Calculated properties

With r2SCAN meta-GGA, we obtain for the (11-1) facet of CuNa2F4 (P21/c) (terminated by NaF over F, F, NaF and 2 Cu) an outward relaxation of surface Na atoms relative to the slab center of -0.23 Å and an outward relaxation of surface F atoms relative to the slab center of -0.04 Å. With r2SCAN meta-GGA, we obtain for the P–Y complex (P_Si–Y_Hf) in hafnon (HfSiO4) (remark: some electrons of P_Si–Y_Hf(-4) may be the host's own; P_Si–Y_Hf(-4) may not be converged) a charge-state transition level (−2/−4) referenced to the VBM of 5.91 eV. Calculations on the (20-1) facet of Ba2CuP2O8 (C2/m) (terminated by Ba over O) with r2SCAN meta-GGA yield an occupied surface-state energy referenced to the valence band top of 0.13 eV and a mean of the two principal surface stresses (tension positive) of -0.2 N/m. With r2SCAN with HSE06 band edges, we obtain for Cl on the O site (Cl_O) in MoAl2O6 (P42/mnm) (site 8j at 0.3 0.3 0.33, in the growth that favours it most) (remark: further charges may be stable) a formation energy with the Fermi level at midgap of 1.67 eV. With r2SCAN meta-GGA, we obtain for the P–F complex (P_Ge–F_i) in zinc blende Si0.5Ge0.5 (F-43m) (an ordered alloy) (remark: F_i can rearrange into a lower defect) an E_bind for P_Ge (q = +1) + F_i (q = -1) → (P_Ge–F_i) (q = 0) (positive means attraction) of 0.60 eV. Calculations on a neutral missing Pd atom (V_Pd) in ThCr2Si2-type Pd2SrSb2 (Pd-rich) with r2SCAN meta-GGA yield a formation energy without structural relaxation of 0.85 eV and a change in net magnetic moment of 0.0 Bohr magnetons. With r2SCAN with HSE06 band edges, we obtain for Li on the Sr site (Li_Sr) in PtMgSr3O6 (R-3c) (remark: further charges may be stable) an emission FWHM at 300 K for electron capture in charge state 0 of 0.56 eV. Calculations on Zr on the La site (Zr_La) in LaSbS2Br2 (P21/c) (site 4e at 0.38 0.62 0.26) with r2SCAN+rVV10 with HSE06 band edges yield an unpaired-spin count for q = +1 of 0.00, an unpaired-spin count for q = 0 of 1 and an unpaired-spin count for q = -1 of 0.00. Calculations on an In antisite on the Al site (In_Al) in ordered In0.5Al0.5Sb (P-4m2) (in the growth that favours it most) with r2SCAN+rVV10 with HSE06 band edges yield an E_form at the VBM (q = 0) of -0.03 eV. With r2SCAN meta-GGA, we obtain for Mn as a dilute alloying solute in ε-SnAg3 (remark: it replaces Ag) an enthalpy of dissolution per solute atom at saturation of 0.19 eV, a volume change ΔV of -1.3 Å³ per solute atom and an impurity magnetic moment of 4.2 Bohr magnetons. Calculations on the (111) surface of HgF2 (Fm-3m) (ending in F over Hg) with r2SCAN meta-GGA yield an occupied surface-state energy referenced to the valence band top of 0.21 eV and a mean of the two principal surface stresses (tension positive) of 1.0 N/m. With r2SCAN meta-GGA, we obtain for the (110) facet of alpha-ZnSO4 (terminated by O over O, from the bulk band edges) an electron affinity (EA) of 3.58 eV. Calculations on the (101) surface of C12H12CdN12 (P-1) (ending in half a plane of N over C, half a plane of N and C, from the bulk band edges) with HSE06 hybrid DFT yield an IP of 7.17 eV. Calculations on the (010) facet of MoAlO4 (Cmmm) (terminated by O over AlMoO2, from the bulk band edges) with HSE06 hybrid DFT yield an electron affinity (EA) of 4.97 eV. With r2SCAN+rVV10, we obtain for the (100) facet of SnCaP (P4/nmm) (terminated by SnCaP over SnCaP) an outward relaxation of surface Ca atoms relative to the slab center of -0.26 Å, an outward relaxation of surface Sn atoms relative to the slab center of 0.06 Å and an outward relaxation of surface P atoms relative to the slab center of -0.03 Å. With r2SCAN meta-GGA, we obtain for the (010) facet of Ir3Si5 (P21/c) (terminated by Si over half a plane of Ir2Si2 and 2 Ir) a specific surface energy of 1.83 J/m².